Calculated properties

formula & space group & system & functional & remark & substitution energy [eV] \\
\hline
cubic tantalum antimonide (Ta3Sb) & No. 223 & lead dopant on an antimony site, sublattice concentration 1/8 & DFT-PBE & - & 1.47 \\
trigonal hafnium tin sulfide (HfSnS4) & No. 156 & chlorine dopant on a sulfur site (site 3 of 4), sublattice concentration 1/16 & DFT (LDA) & doubtful: it includes the strain energy of another functional's geometry & -0.37 \\
trigonal SSb2Te2 & No. 156 & phosphorus dopant on a sulfur site (site 2 of 3), sublattice concentration 1/9 & PBE+D3(BJ) & - & 1.04 \\
Mg5ZnO6 & C2/m & In substituting for Mg (site 3 of 3), 1 in 10 & optB88-vdW & doubtful: it includes the strain energy of another functional's geometry & 5.26 \\